Q: What does DFT-HSE06 give for a (1 0 0)-oriented intermetallic WCr5 surface (C2/m) (thickness t = 8.6 Å)?
A: The N(E) within ~0.2 eV of EF is 0.557 states/eV per atom.

Task: estimate the SOGGA result for a (0 1 0)-oriented intermetallic AuAg3 surface (C2/m) (thickness t = 8.6 Å).
Answer: N(E) within ~0.2 eV of EF 0.310 states/eV per atom

Task: estimate the MVS result for a (1 0 0)-oriented intermetallic SrMg2PtGa surface (I4mm) (thickness t = 4.4 Å) (remark: doubtful).
Answer: N(E) within ~0.2 eV of EF 0.428 states/eV per atom

Q: What does DFT-PBEsol give for a (10-10) slab of magnesium zinc aluminum germanide Mg3ZnAl3Ge2 (P-62m) (thickness t = 11.7 Å) (remark: doubtful)?
A: The N(E) within ~0.2 eV of EF is 0.288 states/eV per atom.

Task: estimate the DFT (LDA) result for a (1 0 0)-oriented BaAg2BSe4 surface (I-42m) (thickness t = 17.0 Å).
Answer: N(E) within ~0.2 eV of EF 0.415 states/eV per atom

Q: What does HSE12s give for Ir4Co (I4/m)?
A: The N(E) within ~0.2 eV of EF is 0.459 states/eV per atom, the spin polarization around the Fermi energy is -7.36 % and the highest spin magnetic moment among all atomic sites is 2.509 μB.

Task: estimate the DFT-r2SCAN result for a (0 0 1)-oriented intermetallic Nb2Co7 surface (C2/m) (thickness t = 11.7 Å) (remark: doubtful).
Answer: N(E) within ~0.2 eV of EF 1.018 states/eV per atom, spin polarization around the Fermi energy -34.44 % and highest spin magnetic moment among all atomic sites 1.801 μB

Task: estimate the DFT-PBEsol result for Pt5NiGeSi2 (I-4m2).
Answer: N(E) within ~0.2 eV of EF 0.308 states/eV per atom, Voigt–Reuss–Hill shear modulus 65.23 GPa, Young's modulus (Voigt–Reuss–Hill average) 177.2 GPa, elastic modulus C11 293.6 GPa, elastic modulus C12 202.1 GPa and elastic modulus C13 168.5 GPa

Q: What does DFT-PBEsol give for a (1 1 0)-oriented intermetallic Y5Pd4Ga surface (P4/mmm) (thickness t = 7.4 Å)?
A: The N(E) within ~0.2 eV of EF is 0.734 states/eV per atom.

Q: What does DFT-HSE06 give for a (11-20)-oriented intermetallic Sc4IrCoNi2 surface (R-3m) (thickness t = 8.9 Å)?
A: The N(E) within ~0.2 eV of EF is 0.463 states/eV per atom.

Task: estimate the DFT-HSE06 result for a (1 1 0)-oriented intermetallic IrCoCuAl surface (F-43m) (thickness t = 4.1 Å).
Answer: N(E) within ~0.2 eV of EF 0.337 states/eV per atom, spin polarization around the Fermi energy -5.15 % and highest spin magnetic moment among all atomic sites 2.000 μB

Task: estimate the r²SCAN+SOC result for intermetallic Mg4IrPtIn2 (P-6m2).
Answer: N(E) within ~0.2 eV of EF 0.494 states/eV per atom

Task: estimate the HISS result for intermetallic Ti3IrRh2 (P4/mmm).
Answer: N(E) within ~0.2 eV of EF 0.590 states/eV per atom

Q: What does r²SCAN+D3(BJ) give for a (0 0 1)-oriented Sc2NO surface (C2/c) (thickness t = 8.9 Å)?
A: The N(E) within ~0.2 eV of EF is 0.298 states/eV per atom.

Task: estimate the DFT-HSE06 result for a (1 0 0) slab of barium gold germanide BaAu3Ge (I4mm) (thickness t = 4.7 Å).
Answer: N(E) within ~0.2 eV of EF 0.493 states/eV per atom

Q: What does optPBE-vdW give for the lanthanum gold germanide La2AuGe (Fm-3m)?
A: The N(E) within ~0.2 eV of EF is 1.266 states/eV per atom and the mean Fermi velocity ⟨vF⟩ is 2.212 10⁵ m/s.

Task: estimate the DFT-r2SCAN result for a (1 0 1)-oriented intermetallic TiFe3Al2 surface (P4/mmm) (thickness t = 10.9 Å) (remark: doubtful).
Answer: N(E) within ~0.2 eV of EF 0.438 states/eV per atom, spin polarization around the Fermi energy -30.46 % and highest spin magnetic moment among all atomic sites 3.129 μB

Q: What does DFT-HSE06 give for a (1 0 0)-oriented intermetallic Mg8Pd2Sn3 surface (Cmmm) (thickness t = 4.3 Å)?
A: The N(E) within ~0.2 eV of EF is 0.282 states/eV per atom.

Task: estimate the vdW-DF3-opt1 result for a (1 0 0) slab of yttrium zirconium phosphide Y2ZrP3 (I4/mmm) (thickness t = 7.7 Å).
Answer: N(E) within ~0.2 eV of EF 0.361 states/eV per atom

Task: estimate the DFT-PBEsol result for a thin film exposing the (100) face of intermetallic In8Al (ca. 10 Å thick).
Answer: N(E) within ~0.2 eV of EF 0.482 states/eV per atom

Q: What does DFT-r2SCAN give for a thin film exposing the (10-10) face of intermetallic FePt2 (ca. 15 Å thick)?
A: The N(E) within ~0.2 eV of EF is 0.578 states/eV per atom, the spin polarization around the Fermi energy is -40.13 % and the highest spin magnetic moment among all atomic sites is 3.482 μB.

Task: estimate the DFT (LDA) result for the (110) surface of YScAgCu (F-43m) (9.7 Å film).
Answer: N(E) within ~0.2 eV of EF 0.943 states/eV per atom

Task: estimate the HSEsol result for a thin film exposing the (0001) face of manganese gallium silicide Mn2Ga2Si (film thickness ~10 Å, plane indexed on the ordered lattice, In replacing the outermost Ga atoms).
Answer: N(E) within ~0.2 eV of EF 0.466 states/eV per atom, spin polarization around the Fermi energy -50.45 % and highest spin magnetic moment among all atomic sites 3.459 μB

Task: estimate the DFT-HSE06 result for Cr2Co (I4/mmm).
Answer: N(E) within ~0.2 eV of EF 0.402 states/eV per atom and mean Fermi velocity ⟨vF⟩ 5.470 10⁵ m/s